Computed values

formula & space group & functional & remark & E$_{mix}$ (ref. Hf$_3$Co$_2$Si$_3$ and Hf$_3$Ni$_2$Si$_3$, both Cmcm) [meV/atom] \\
\hline
Hf3CoNiSi3 & Cmc21 & DFT-LDA & doubtful: it includes the strain energy of another functional's geometry & 2.591 \\